Calculated properties

1. trigonal SrNiCuSi (space group P-3m1, trigonal): r2SCAN real part of the dielectric function at 633 nm -3.7, optical dielectric constant (imaginary part, 633 nm) 13
2. triclinic Ag₃(NO₃)₂(SCN) (space group P-1, triclinic): r2SCAN first-order pressure coefficient of the electronic gap -55.2 meV/GPa, calculated ∂Eg/∂(ln V) 1.63 eV, calculated dE_g^dir/d ln V 0.36 eV, B 29.5 GPa
3. orthorhombic LiRuO₄ (space group Cmcm, orthorhombic): r2SCAN principal EFG component Vzz at the Li site -0.04 ×10²¹ V/m², principal EFG component Vzz at the Ru site -1.15 ×10²¹ V/m², EFG asymmetry (Ru) 1, Ru quadrupolar coupling constant CQ (absolute value) 12.8 MHz, highest nuclear quadrupole resonance frequency of ruthenium 3.39 MHz
4. orthorhombic Sr₄NF₅ (space group Immm, orthorhombic): r2SCAN average Bader volume per Sr atom 17.7 Å^3, average Bader volume per N atom 21.6 Å^3, average Bader volume per F atom 17.4 Å^3